- non-crystalline La₁₃Sc₉.₆Ti₈.₅Zr₅.₉O₆₂.₉: r²SCAN+rVV10 (remark: a learned potential made the glass) mean Born charge of La 4.27 e, mean Born charge of O -2.54 e, mean Born charge of Sc 3.79 e, mean Born charge of Ti 4.47 e, mean Born charge of Zr 4.98 e
- non-crystalline TiO₂, Ca_Ti, averaged over sites: hybrid DFT (HSE06) (remark: this method missed its lab check; a learned potential made the glass; only 1 of 6 sites gave a value) E_vert(-2→-1) referenced to the valence band maximum 0.11 eV, unrelaxed charge transition level, energy below E_CBM, -2 → -1 in the -2 geometry 4.16 eV
- amorphous In57Ga33Al10 oxide: r²SCAN+rVV10 (remark: a learned potential made the glass) constant-volume specific heat (harmonic approximation, 100 K) 0.179 J/g·K, constant-volume specific heat (harmonic approximation, 150 K) 0.262 J/g·K, constant-volume specific heat (harmonic approximation, 200 K) 0.328 J/g·K, constant-volume specific heat (harmonic approximation, 250 K) 0.377 J/g·K, constant-volume specific heat (harmonic approximation, 300 K) 0.413 J/g·K, constant-volume specific heat (harmonic approximation, 400 K) 0.459 J/g·K
- non-crystalline Sn₂₂.₁Ga₆.₅In₄.₃Zn₃.₃O₆₃.₈: r²SCAN+rVV10 (remark: a learned potential made the glass) constant-volume specific heat (harmonic approximation, 100 K) 0.166 J/g·K, constant-volume specific heat (harmonic approximation, 150 K) 0.247 J/g·K, constant-volume specific heat (harmonic approximation, 200 K) 0.310 J/g·K, constant-volume specific heat (harmonic approximation, 250 K) 0.358 J/g·K, constant-volume specific heat (harmonic approximation, 300 K) 0.393 J/g·K, constant-volume specific heat (harmonic approximation, 400 K) 0.438 J/g·K